rhombohedral Sb (R-3m) (-0.5% biaxial strain in the (11-20) plane) was studied in SevenNet-l3i5 (machine-learned potential), where its lowest Γ-point phonon frequency excluding acoustic modes (imaginary reported as negative) equals 93.96 cm⁻¹.